Compound; Space group; System; Method; Remark; Result
SnGeSi4; P3m1; neutral Si-on-Sn antisite (next to 3 Ge and 1 Si), 36-atom cell, from the pure elements; GGA-PBEsol; -; defect formation energy -0.50 eV
(010)-oriented Ba₅ZnIn₂ surface; Pbam, no. 55; 14.1 Å film; r2SCAN+SOC; -; work function 2.03 eV
Ta₃Mo₅; I4mm, no. 107; titanium-on-tantalum substitution (next to 8 Mo and 6 Ta), 1 in 12; optB88-vdW; -; density of states within about 0.4 eV of the Fermi level 0.584 states/eV per atom
MgLa₂Ni₄Sb₃; P4̄m2, no. 115; -; r²SCAN; -; "lattice constant a 4.390 Å; lattice constant c 10.28 Å"
Sc₂RuCo; P4/mmm, no. 123; -; optB86b-vdW; doubtful; mean Fermi velocity 4.037 10⁵ m/s
L12 MnPt3; Pm-3m; Ir substituting for Pt, 1 in 24; HISS; -; "density of states within about 0.4 eV of the Fermi level 0.396 states/eV per atom; spin polarisation near the Fermi level 8.58 %; largest spin moment on one atom 4.408 μB"
(100)-oriented K₂NaNbSe₄ surface; I4̄2m, no. 121; 4.0 Å film; DFT-LDA; -; ionization potential 5.77 eV
Ni₂AuCu; P4mm, no. 99; -; HSE; -; calculated band gap 0.00 eV
Cu₄Al₃GaTe₈; C2, no. 5; -; GGA-PBEsol; -; "hole mass (harmonic mean over directions) 0.210 m_e; energy of mixing from CuGaTe2 and CuAlTe2 in the I-42d structure 0.351 meV/atom"
In₅GaP₅As; Pmm2, no. 25; neutral missing phosphorus atom (site 1 of 5), 24-atom cell; GGA-PBEsol; doubtful; "net spin moment of the cell 0.481 μB; largest spin moment on one atom 0.057 μB"
LaFe₂Si; R3̄m, no. 166; -; PBEsol+DMFT; -; "largest lasting moment of a d shell in the paramagnet 1.171 μB; largest instantaneous moment of a d shell 2.026 μB; mass enhancement of the quasiparticles 2.869"
(100)-oriented V₈Mo surface; I4/mmm, no. 139; 13.4 Å film; r2SCAN+SOC; -; density of states within about 0.2 eV of the Fermi level 1.159 states/eV per atom